Computed values

AuAlSb4O12 in P2/m, monoclinic was studied in r²SCAN (remark: doubtful), where its density of states within about 0.4 eV of the Fermi level equals 0.089 states/eV per atom.
Ti2NbCo8Cu in Pmm2, orthorhombic was studied in LDA, where its density of states within about 0.4 eV of the Fermi level equals 1.360 states/eV per atom.
Within PBEsol, Zr10Al3Sb3 in P-62m, hexagonal (+2.4% equibiaxial strain in (0001)) is found to have a density of states within about 0.4 eV of the Fermi level of 0.673 states/eV per atom.
Within PBEsol, Fe3Co6InAl2 in Immm (-1.2% biaxial strain in the (001) plane) is found to have a density of states within about 0.4 eV of the Fermi level of 0.509 states/eV per atom, a spin polarisation near the Fermi level of -13.59 %, a largest spin moment on one atom of 2.730 μB and a mean in-plane stress, positive in tension of -5.129 GPa.
Within r²SCAN, Co2Si in Fm-3m, cubic (spins antiparallel between neighbouring (110) planes) (remark: doubtful) is found to have a density of states within about 0.4 eV of the Fermi level of 1.156 states/eV per atom.
MgIr6Ga6 in P6/mmm, hexagonal (keeping the MgCo6Ga6 lattice) was studied in PBEsol, where its density of states within about 0.4 eV of the Fermi level equals 0.590 states/eV per atom.
Ga5AlN4P2 in P3m1 (-3% biaxial strain in the (0001) plane) was studied in PBEsol, where its density of states within about 0.4 eV of the Fermi level equals 0.098 states/eV per atom.
WHfSTe3 in P-3m1, trigonal (keeping the WMoSTe3 lattice) was studied in r²SCAN, where its density of states within about 0.4 eV of the Fermi level equals 0.402 states/eV per atom.
Within PBEsol, RbOs2Se6 in Fd-3m, cubic is found to have a density of states within about 0.4 eV of the Fermi level of 0.936 states/eV per atom.
Within PBEsol, Mn2FePtNi12 in Pmmm, orthorhombic (-2% equibiaxial strain in (010)) (remark: doubtful) is found to have a density of states within about 0.4 eV of the Fermi level of 1.141 states/eV per atom and an energy relative to the unstrained cell of 7.914 meV/atom.
Within PBEsol, filled skutterudite LaFe4P12 (+1% (001) biaxial strain, out-of-plane dimension fixed) (remark: doubtful) is found to have a density of states within about 0.4 eV of the Fermi level of 0.297 states/eV per atom.
ordered Al1.5In1.5N2P in Amm2, orthorhombic was studied in r²SCAN+D3(BJ) (remark: doubtful: the average over energy may be far from the value at the Fermi level itself, and can even change the other way), where its density of states within about 0.4 eV of the Fermi level equals 0.147 states/eV per atom.
VCoSi in Pnma, orthorhombic (+1% equibiaxial strain in (001)) was studied in LDA, where its density of states within about 0.4 eV of the Fermi level equals 0.821 states/eV per atom.
Within PBEsol, ordered Hf0.5Zr0.5C in Fd-3m, cubic is found to have a density of states within about 0.4 eV of the Fermi level of 0.155 states/eV per atom and an energy relative to the R-3m order of 0.001 meV/atom.
Within PBEsol, Hf5Nb3C8 in P4/mmm, tetragonal (P4/mmm atomic arrangement with 50% mixed pairs) is found to have a density of states within about 0.4 eV of the Fermi level of 0.259 states/eV per atom and an energy relative to the P4/mmm order with 17% unlike pairs of -7.985 meV/atom.
Within AM05, Ge3Si3C in Cm, monoclinic is found to have a density of states within about 0.4 eV of the Fermi level of 0.074 states/eV per atom.